{"compound": "(10-11) Ta2Nb3Mo2 surface", "space_group": "R-3m", "method": "DFT (r2SCAN)", "surface energy [J/m2]": 2.83}
{"compound": "(023) Zr4CoN2 surface", "space_group": "Cmcm", "method": "DFT (r2SCAN)", "surface energy [J/m2]": 2.04}
{"compound": "Sc4SeS4", "space_group": "C2/m", "system": "(201) surface", "method": "DFT (r2SCAN)", "surface energy [J/m2]": 0.53}
{"compound": "(100) zircon-type yttrium orthovanadate surface", "method": "r²SCAN+rVV10", "surface energy [J/m2]": 0.79}
{"compound": "(001) MgAg5Al2 surface", "space_group": "Fmm2", "method": "DFT (r2SCAN)", "surface energy [J/m2]": 0.89}
{"compound": "(001) Ta5GaSn2 surface", "space_group": "I4/mcm", "method": "DFT (r2SCAN)", "surface energy [J/m2]": 1.95}
{"compound": "(001) Hf2Zn surface", "space_group": "I4/mmm", "method": "DFT (r2SCAN)", "surface energy [J/m2]": 1.77}
{"compound": "(130) BaLu2O4 surface", "space_group": "Cmcm", "method": "DFT (r2SCAN)", "surface energy [J/m2]": 0.80}
{"compound": "(103) CaPtAl6 surface", "space_group": "P4/mmm", "method": "DFT (r2SCAN)", "surface energy [J/m2]": 1.21}
{"compound": "(10-11) In2Ti5N3 surface", "space_group": "R-3m", "method": "DFT (r2SCAN)", "surface energy [J/m2]": 1.69}
{"compound": "(011) Sr2GeTe2S2 surface", "space_group": "P21/m", "method": "r²SCAN+rVV10", "surface energy [J/m2]": 0.41}
{"compound": "(111) Ti4WIr3 surface", "space_group": "Im-3m", "method": "DFT-PBEsol", "surface energy [J/m2]": 2.83}